When NbRh (P2/m) is calculated with DFT-HSE06 (remark: not checked against measurements; the lattice has imaginary phonons at 295 K in one or more functionals; this method has a lower state, which isn't used), the AFS (sum of spin-up and spin-down) is 38.0 Å⁻², the average carrier speed at the Fermi level is 5.52 ×10⁵ m/s and the electronic density of states at the Fermi energy, N(EF) is 0.778 states/(eV atom).
We ran PBE0-D3(BJ) on gaseous Ga(allyl)3 and found that its minimum Ga-C distance from the central atom to a ligand is 1.981 Å, its maximum Ga-C distance between the central atom and its ligands is 3.869 Å, its partial charge on the central Ga from IAO population analysis is 0.88 e and its central-atom Ga charge from Bader charge analysis is 1.29 e.
When an O atom (bonded to 1 In and 2 Ga; 3.34 Å from the defect) at interstitial H (charge -1; as H on metal; nearest metals In at 1.7 Å, Ga at 2.3 Å, In at 3.0 Å, Ga at 3.2 Å and Ga at 3.2 Å) in amorphous ternary oxide containing indium and gallium in a mole ratio of 3 to 1 is calculated with DFT-r2SCAN (remark: not checked against measurements; a learned potential made the glass; the structure isn't a minimum in HSE06; usually not the lowest form at this charge; includes a lasting rearrangement of the glass; without the cell's charged background, about 0.2 eV higher per unit of positive charge; with the core hole its sign may differ), the initial-state O 1s core-level binding energy shift relative to the O average in the defect-free film is -0.10 eV and the initial-state O 1s core-level shift (CLS) from the same atom's binding energy in the pristine structure is 0.20 eV.
When the reaction MoF5* + H2 → MoHF4* + HF on amorphous Ta2O5 with 4.7 OH per nm², carrying the product of O-H* + MoF6 → O-MoF5* + HF (1.27 nm² cell, gas at 10 Pa) is calculated with transition-state theory on r²SCAN+rVV10 (remark: not checked against measurements; a lower path may exist; one patch of a glass that a learned potential made; the precursor's own reaction is doubtful; the slab has a lower form), the log10(r_net / s⁻¹) per site at 150 °C, competing reactions neglected is -14.2, the log10(r_net / s⁻¹) per site at 250 °C, competing reactions neglected is -11.1, the log10(r_net / s⁻¹) per site at 350 °C, competing reactions neglected is -9.0 and the log10(r_net / s⁻¹) per site at 450 °C, competing reactions neglected is -7.5.
We ran r²SCAN ΔSCF on r²SCAN+rVV10 geometries on a Cl atom (in Cl3Hf; bonded to Hf, and to Hf of the surface; accepting an H bond from N) of the adsorbed product of the step N-H* + HfCl4 → N-HfCl3* + HCl on aminated monoclinic HfO2(001), with 3.8 bridging NH2 and 3.8 bridging OH per nm² (coverage 0.95 per nm²) (remark: not checked against measurements; the surface is metastable, as it has a lower form; the product may have lower forms) and found that its EB(Cl 2p3/2) − EB(Cl 2p3/2, Cl bonded to Hf in HfCl4 gas) is -2.99 eV, its Cl 2p3/2 initial-state shift vs. Hf-bound Cl in HfCl4(g) is -1.73 eV and its Cl 2p3/2 final-state shift (screening part only) vs. Hf-bonded Cl in HfCl4(g) is -1.26 eV.
When polar orthorhombic (Pca21) Hf0.5Zr0.5O2 with Pb on 3.12% of the cation sites and compensating vacancies on 1.56% of the O sites (σ = 0, one Zr16Hf15PbO63 SQS supercell, coherent polarization reversal with polar/spacer layer exchange) is calculated with r²SCAN+rVV10 (remark: another path to the same state is lower), the transition-state cell volume normalized per cation site is 35.75 Å3 and the calculated electronic band gap (at the transition state) is 3.71 eV.
When one Ar atom in borosilicate glass with four B to 15 Si (modelled as Si30B8O72) (at one cell's bottleneck, in a ring of 7 Si, 3 B and 10 O atoms, centred 2.34 Å from the nearest atom of the undisturbed glass, closest contact Ar to B 2.71 Å, at the transition state) is calculated with r²SCAN+rVV10 (remark: the glass is a bond-switching model), the net Bader charge of the argon atom is 0.00 e, the maximum host-atom displacement is 0.59 Å and the E_strain (glass) is 0.30 eV.
We ran ωB97M-V/SMD//B3LYP-D4 with 12 explicit outer waters on the acid dissociation [VO2(C2H4O2)(H2O)3]⁺(aq) ⇌ [VO(C2H3O2)(OH)2(H2O)](aq) + H2O + H⁺(aq) (ligand, in any protonation state: acetate) (remark: this method missed its lab check; the method's mean absolute error on like measurements is 1.6 log units) and found that its acidity constant pK_a at 25 °C is 2.5 and its ΔG° of reaction at 25 °C is 14.2 kJ/mol.